First-principles data

compound; symmetry; system; theory; remark; work function Φ [eV]
In₂TeSe; -; V_{In}× center (next to 1 In and 3 Te) in a sheet, supercell size: 36 atoms; GGA-PBEsol; doubtful; 5.58
(110)-oriented Ti₅Ru₄Zn surface; P4/mmm; t_film = 8.6 Å; r2SCAN+rVV10; -; 4.64
PdAuSb₂; -; (101̄0) thin film, thickness of about 15 Å, with substitution of the outermost Sb by Sn; GGA-PBEsol; -; 4.28
(110)-oriented Zr₂InAl surface; Pmmm; t_film = 7.5 Å; HSE; -; 4.13
GaSe; -; neutral Ga vacancy in a sheet, 36-atom cell; r²SCAN; -; 5.85
(101)-oriented NiAu₄Ag surface; P4/mmm; t_film = 11.1 Å; LDA; -; 5.11
(112̄0)-oriented Pd₂AsTe surface; P6̄m2; t_film = 4.0 Å; HSE; doubtful; 4.78
NpIr2Si2; P4/nmm; (100) surface, 4.1 Å film; GGA-PBEsol; not the ground state; 3.67
TaPt₂S₂Se₄; Cm; 2D slab, 1L; LDA; doubtful; 4.98
(100)-oriented ZrMnGe₂ surface; P4/nmm; t_film = 11.2 Å; GGA-PBEsol; -; 4.34
(100)-oriented SrIrGe₃ surface; I4mm; t_film = 13.3 Å; r²SCAN; -; 3.91
(101̄0)-oriented Zr₂Ni₄InGa surface; P3̄m1; t_film = 3.6 Å; HSE; -; 3.67
(110)-oriented MgAg₈Sn₂ surface; C2/m; t_film = 3.9 Å; r²SCAN; -; 4.44
(100)-oriented Rh₃Pt₇ surface; C2/m; t_film = 13.7 Å; SOGGA; -; 4.89
(101)-oriented ScNi₂Ge₃ surface; I4/mmm; t_film = 7.7 Å; HISS; -; 4.81
TiCoPtGa; I-4m2; (100) surface, 5.8 Å film; HSE; -; 4.21